Calculated properties

1. Ti2SiGe (C2/m), (100) surface, 6.6 Å film: WC near-Fermi-level density of states (DOS, window half-width ≈ 0.2 eV) 0.673 states/eV per atom
2. ordered GaSe0.5S0.5 (#187): PBE0 theoretical largest Eg near the Fermi energy 2.695 eV, theoretical energy separation between the highest filled and lowest empty states 2.695 eV
3. maldonite (Au2Bi), neutral Bi_Au defect, 24 atoms/cell: optB88-vdW (remark: doubtful) near-Fermi-level density of states (DOS, window half-width ≈ 0.4 eV) 0.362 states/eV per atom
4. ZrSSe (P3m1), sheet, 1 layer: rev-vdW-DF2 (remark: doubtful) IP 5.92 eV
5. Ta6CN2 (#149), neutral v_N defect (site 1 of 2), relative to the pure elements, supercell of 27 atoms: SevenNet-l3i5 (machine-learned potential) E_form 2.76 eV
6. W2AlN (#194), O_N defect, substituted fraction x = 1/8: DFT-PBE ΔE_sub -0.54 eV
7. (11-20) ZnHg2S2Se surface (#156), film 8.3 angstroms in thickness: DFT (LDA) theoretical minimum direct energy gap 1.179 eV
8. (11-20) rhombohedral cesium germanium chloride surface (#160), film 11.6 angstroms in thickness: DFT-PBEsol IP 5.69 eV